Computed values

## tetragonal Pr4MnOs (I-4m2, no. 119)
DFT-PBE results
unit cell dimension a: 9.938 Å
cell length c: 14.01 Å

## Li2ClF (P4/mmm), +3% uniaxial strain along [100]
PET-OMAD-S (machine-learned potential) results
V/N: 13 Å³ per atom

## cubic CdZnGa4O8 (F-43m, no. 216)
SevenNet-l3i5 (machine-learned potential) results
ΔHf: -1.7 eV atom⁻¹

## rhombohedral InGaAl2O6 (R3, no. 146), -2.4% biaxial strain in the (10-10) plane
DFT-PBEsol results
cell length c: 13.23 Å
volumetric mass density: 5.837 g/cc
average nearest-neighbor distance ⟨dNN⟩: 1.888 Å
shortest Ga nearest-neighbour distance: 1.897 Å
distance from Ga to its farthest first-shell neighbor: 2.143 Å
lattice strain perpendicular to the (10-10) planes: 1.902 %